| Compound | Space group | Method | Calculated bandgap energy [eV] | observed |
|---|---|---|---|---|
| tetragonal MgTiSn | P4/nmm, No. 129 | r2SCAN | 0.0 | - |
| hexagonal Ti5Ge3 | P6_3/mcm, No. 193 | r2SCAN | 0.0 | band gap = 0 eV (metallic, no gap) |
| ZnBe5N4 | P3m1 | r2SCAN | 3.1 | - |
| hexagonal BaMgSi | P-62m, No. 189 | HSE06 | 0.0 | - |